Within r2SCAN+rVV10, the reaction NH2* + CF3C2H4SH → C3H4F3S* + NH3 on amorphous Si$_{3}$N$_{4}$ surface with 4.3 NH$_{2}$ nm⁻² and 4.3 NH nm⁻² (1.16 nm² cell) (remark: this method missed its lab check on barriers; its edge-sharing tetrahedra may be unusually reactive; one patch of a glass that a learned potential made; the slab has a lower form) is found to have an activation barrier relative to the adsorbed state of 0.94 eV and a TS energy relative to separated reactants of 0.15 eV.